{"formula": "non-crystalline Ir80B20", "case": "generated by melt quenching", "xc": "GGA-PBEsol", "remark": "a learned potential made the glass", "shortest distance from B to the nearest B [Å]": 1.83, "shortest distance from B to the nearest Ir [Å]": 2.04, "shortest distance from Ir to the nearest Ir [Å]": 2.52}
{"formula": "hexagonal Ti", "sg": "P6_3/mmc, no. 194", "case": "boron atoms inserted at random interstitial positions, c = 6.2/100 per lattice site", "xc": "GGA-PBEsol", "shortest distance from B to the nearest B [Å]": 3.10, "shortest distance from B to the nearest Ti [Å]": 2.12, "shortest distance from Ti to the nearest Ti [Å]": 2.60}
{"formula": "cubic Al", "sg": "Fm-3m, no. 225", "case": "boron atoms inserted at random interstitial positions, c = 5.8/100 per lattice site", "xc": "GGA-PBEsol", "shortest distance from B to the nearest B [Å]": 3.09, "shortest distance from B to the nearest Al [Å]": 2.09, "shortest distance from Al to the nearest Al [Å]": 2.66}
{"formula": "non-crystalline Ru65B35", "case": "generated by melt quenching", "xc": "GGA-PBEsol", "remark": "a learned potential made the glass", "shortest distance from B to the nearest B [Å]": 1.71, "shortest distance from B to the nearest Ru [Å]": 2.01, "shortest distance from Ru to the nearest Ru [Å]": 2.39}
{"formula": "trigonal Ta2N", "sg": "P-3m1, no. 164", "case": "boron atoms randomly occupying nitrogen lattice sites, concentration 9% on the nitrogen sublattice, 3.0 per 100 sites overall", "xc": "GGA-PBEsol", "shortest distance from B to the nearest B [Å]": 3.09, "shortest distance from B to the nearest N [Å]": 3.07, "shortest distance from B to the nearest Ta [Å]": 2.18, "shortest distance from N to the nearest N [Å]": 3.07, "shortest distance from N to the nearest Ta [Å]": 2.14, "shortest distance from Ta to the nearest Ta [Å]": 2.90}
{"formula": "cubic Ir", "sg": "Fm-3m, no. 225", "case": "boron atoms inserted at random interstitial positions, c = 2.9/100 per lattice site", "xc": "GGA-PBEsol", "shortest distance from B to the nearest B [Å]": 2.77, "shortest distance from B to the nearest Ir [Å]": 2.00, "shortest distance from Ir to the nearest Ir [Å]": 2.59}
{"formula": "cubic Ta", "sg": "Im-3m, no. 229", "case": "boron atoms inserted at random interstitial positions, c = 6.0/100 per lattice site", "xc": "GGA-PBEsol", "shortest distance from B to the nearest B [Å]": 2.98, "shortest distance from B to the nearest Ta [Å]": 2.07, "shortest distance from Ta to the nearest Ta [Å]": 2.57}
{"formula": "cubic Rh", "sg": "Fm-3m, no. 225", "case": "boron atoms inserted at random interstitial positions, c = 5.8/100 per lattice site", "xc": "GGA-PBEsol", "shortest distance from B to the nearest B [Å]": 2.76, "shortest distance from B to the nearest Rh [Å]": 1.97, "shortest distance from Rh to the nearest Rh [Å]": 2.53}
{"formula": "tetragonal MoSi2", "sg": "I4/mmm, no. 139", "case": "boron atoms randomly occupying silicon lattice sites, concentration 9% on the silicon sublattice, 5.8 per 100 sites overall", "xc": "GGA-PBEsol", "shortest distance from B to the nearest B [Å]": 2.00, "shortest distance from B to the nearest Mo [Å]": 2.35, "shortest distance from B to the nearest Si [Å]": 2.40, "shortest distance from Mo to the nearest Mo [Å]": 3.02, "shortest distance from Mo to the nearest Si [Å]": 2.47, "shortest distance from Si to the nearest Si [Å]": 2.52}
{"formula": "tetragonal WSi2", "sg": "I4/mmm, no. 139", "case": "boron atoms randomly occupying silicon lattice sites, concentration 18% on the silicon sublattice, 12.2 per 100 sites overall", "xc": "GGA-PBEsol", "shortest distance from B to the nearest B [Å]": 2.04, "shortest distance from B to the nearest W [Å]": 2.31, "shortest distance from B to the nearest Si [Å]": 2.40, "shortest distance from W to the nearest W [Å]": 2.90, "shortest distance from W to the nearest Si [Å]": 2.44, "shortest distance from Si to the nearest Si [Å]": 2.48}